Computed values

formula	symmetry	system	functional	remark	enthalpy of formation [eV per atom]
PbZrO3	R-3	-	r²SCAN	-	-2.72
Ti₆NO₂	P3̄1m	-	r²SCAN	-	-1.80
Ni₂Al₂Se₅	P3̄m1	-	rVV10	not the ground state; doubtful	-0.49
ZrB₁₂	Fm3̄m	-	LDA	doubtful: it includes the strain energy of another functional's geometry	-0.23
Rh₃Ga	Pmmn	-	r²SCAN+SOC	doubtful: it includes the strain energy of another functional's geometry	-0.31
PtAu₄	I4/m	-	BEEF-vdW	doubtful: it includes the strain energy of another functional's geometry	0.05
PdIn₂	Fm3̄m	-	MACE-MPA-0 (machine-learned potential)	-	-0.40
Nb2Co3Ag	Ama2	-	vdW-DF-cx	doubtful: it includes the strain energy of another functional's geometry	0.11
BeAg2SnSe4	I-4	-	SCAN+rVV10	doubtful: it includes the strain energy of another functional's geometry	-0.39
CuAgIn2Sb2S8	Imm2	-	HSE	-	-0.35
ordered PbSe₀.₃₇₅S₀.₆₂₅	P2/m	-	PET-MAD-S 1.6 (machine-learned potential)	-	-0.69
SrPd₂In	R3̄m	-	SevenNet-0 (machine-learned potential)	-	-0.66
CsRbScAgF₆	R3	-	HSE	-	-3.10
NiZnAl₄	I4₁/amd	-	SevenNet-l3i5 (machine-learned potential)	-	-0.29
Ca3Mg4	P63/m	-	PET-OMat-S (machine-learned potential)	-	-0.02
Au2Ag4InSn3	Amm2	-	GGA-PBEsol	-	-0.03
VPt2SSe5	Cm	sheet, 1 layer	LDA	doubtful: it includes the strain energy of another functional's geometry	-0.38
BaPtBi3	Pmn21	-	SevenNet-l3i5 (machine-learned potential)	-	-0.52
TaV₂Ir₃Rh₃Co₃	P1̄	-	BLYP	-	-0.39
Cs₄MgAsP	R3m	-	r²SCAN	-	-0.50
Sr₂BiSbO₂S₃	Cm	-	MACE-MPA-0 (machine-learned potential)	-	-1.61
HfZrTi₆Ge₄	Amm2	-	GGA-PBEsol	doubtful: it relaxed to a cell whose proportions differ from the given one's by over 8%	-0.70
ordered Sb₂Se₀.₅Te₂.₅	P2/m	isolated sheet, layer number N = 1	rev-vdW-DF2	-	-0.09
CaMgP₂Te₆	R3	-	MACE-MPA-0+D3(BJ) (machine-learned potential)	-	-0.41